Calculated properties

Sn₃PtSe₈ (C2/m, no. 12) by rev-vdW-DF2 -> computed band gap 0.29 eV
VCo2NiSi2 (Pmn21), (100) surface, 7.3 Å film by MACE-MPA-0 (machine-learned potential) -> surface energy 2.40 J/m2
In5NP3As (Imm2) by DFT (r2SCAN) -> volume 23.8 Å³/atom
Sn₂Ge₂TeSe₇, ultrathin sheet by DFT (r2SCAN) -> formation energy -0.20 eV/atom
Ge₃BrI₅ (P3m1, no. 156), point defect In_Ge (site 2 of 3), doped with 16.7% indium by HSEsol -> computed widest gap near the Fermi level 0.202 eV, computed gap between filled and empty levels 0.000 eV, largest spin moment on one atom 0.365 μB
InGa₅N₆ (P3m1, no. 156), point defect As_N (site 1 of 6), 1 in every 18 substituted by DFT (PBE) -> computed widest gap near the Fermi level 0.582 eV, computed gap between filled and empty levels 0.582 eV
Fe3Sn, (0001) film, about 8 Å thick, with Re for the outermost Sn by DFT (PBEsol) (remark: doubtful) -> mean distance to the nearest neighbour 2.453 Å, height between the outermost atoms 6.156 Å, distance from a replaced site to the nearest atom of the rest of the film 2.432 Å
ZnSiBi2 (R3m), (11-20) surface, 4.5 Å film by DFT (PBE) -> ionization potential 4.59 eV
cuprite (Cu₂O), point defect Cl_O, 1 in every 8 substituted by DFT (PBE) (remark: doubtful) -> mean distance from the doped site to its 4 nearest neighbours 2.230 Å
(11-20) MgGeN₂ surface (P3m1, no. 156), film 6.4 angstroms in thickness by SCAN (remark: doubtful: it includes the strain energy of another functional's geometry) -> surface energy 1.32 J/m2
Na₂FeCoF₆ (C2/m, no. 12), neutral point defect Vac_F (next to 1 Co, 1 Fe and 2 Na), simulation box of 30 atoms by AM05 -> net spin moment of the cell 20 μB, largest spin moment on one atom 3.652 μB
(11-20) ScGaN₂ surface (P3m1, no. 156), film 6.7 angstroms in thickness by HSE03 -> ionization potential 4.91 eV